DFT results

## intermediate in the insertion reaction YCl3 + SiF2 → Y(SiClF2)Cl2 in the gas phase, singlet, with both the old and the new bonds, off the path
PW6B95-D3(BJ)//ωB97X-D3(BJ) results
remark: not checked against measurements
relative enthalpy at 298 K (vs. separated reactants): -118.5 kJ mol⁻¹

## an intermediate of the gas-phase ligand exchange NbBr5 + BCl3 → NbBr4Cl + BBrCl2, singlet, with both the old and the new bonds
r2SCAN-D4//ωB97X-D3(BJ) results
remark: not checked against measurements
relative enthalpy at 298 K (vs. separated reactants): 11.9 kJ mol⁻¹

## ZrF4·(CH3)2NNH2 adduct preceding gas-phase protolysis to Zr(CH3N(CH3)NH)F3 and HF, singlet
PBE0-D3(BJ)//ωB97X-D3(BJ) results
remark: not checked against measurements
relative enthalpy at 298 K (vs. separated reactants): -99.5 kJ mol⁻¹

## pre-reactive complex for gas-phase ligand exchange between SiHCl(CH3)2 and BH3 to form SiH2ClCH3 and BH2CH3, singlet
PBE0-D3(BJ)//ωB97X-D3(BJ) results
remark: not checked against measurements
relative enthalpy at 298 K (vs. separated reactants): -81.1 kJ mol⁻¹

## intermediate in the gas-phase ligand-exchange reaction HfI4 + TiCl4 → HfClI3 + TiCl3I, singlet, with both the old and the new bonds
PBE0-D3(BJ)//ωB97X-D3(BJ) results
remark: not checked against measurements
relative enthalpy at 298 K (vs. separated reactants): -8.2 kJ mol⁻¹

## product-side complex along the gas-phase abstraction path from Ga(CH3)3 + NH2 to Ga(CH2)(CH3)2 + NH3, doublet
ωB97M-V//ωB97X-D3(BJ) results
remark: not checked against measurements
relative enthalpy at 298 K (vs. separated reactants): -96.7 kJ mol⁻¹

## post-reaction complex of the ligand exchange WBr5 + AlI3 → WBr4I + AlBrI2 in the gas phase, doublet
PBE0-D3(BJ)//ωB97X-D3(BJ) results
remark: not checked against measurements; strong spin-orbit coupling is left out
relative enthalpy at 298 K (vs. separated reactants): -109.7 kJ mol⁻¹

## exit-channel complex of the protolysis SiF(OCH3)3(g) + CH3OH(g) → Si(OCH3)4(g) + HF(g), singlet
PW6B95-D3(BJ)//ωB97X-D3(BJ) results
remark: not checked against measurements
relative enthalpy at 298 K (vs. separated reactants): 3.3 kJ mol⁻¹

## reactant complex of the gas-phase protolysis Mo((CH3)3CN)2Cl2 + HCOOH → Mo((CH3)3CN)2(HCOO)Cl + HCl, singlet
ωB97M-V//ωB97X-D3(BJ) results
remark: not checked against measurements
relative enthalpy at 298 K (vs. separated reactants): -44.6 kJ mol⁻¹

## product-side complex along the gas-phase abstraction path from NiCl2 + SiCl3 to NiCl + SiCl4, doublet
PBE0-D3(BJ)//ωB97X-D3(BJ) results
remark: not checked against measurements
relative enthalpy at 298 K (vs. separated reactants): -173.5 kJ mol⁻¹

## product complex of the gas-phase protolysis Mo((CH3)3CN)2(N(CH3)2)2 + H2O2 → Mo((CH3)3CN)2(N(CH3)2)(OOH) + HN(CH3)2, singlet
PW6B95-D3(BJ)//ωB97X-D3(BJ) results
remark: not checked against measurements
relative enthalpy at 298 K (vs. separated reactants): -87.4 kJ mol⁻¹

## reactant complex of the gas-phase abstraction Ni(dmap)2 + CH3 → Ni(CH3N(CH3)CH2CH(CH2)O)(dmap) + CH4, doublet; dmap: 1-dimethylamino-2-propoxide
PW6B95-D3(BJ)//ωB97X-D3(BJ) results
remark: not checked against measurements
relative enthalpy at 298 K (vs. separated reactants): -12.0 kJ mol⁻¹